Crystal  Case  Functional  Remark  ΔE_ads before reaction (negative if bound) [eV]  ΔE_rxn (separated reactants → separated products) [eV]  Final-state energy before desorption, relative to the separated reactants [eV]  E_des(product) [eV]
Si(111), with one H on each top Si atom  etch step (*Si)SiH2F + HF(g) → *SiH + SiH2F2(g) (HF breaking the last Si-Si back bond), 1.15 nm² cell  r2SCAN+rVV10  not checked against measurements  -0.31  -1.32  -1.42  0.10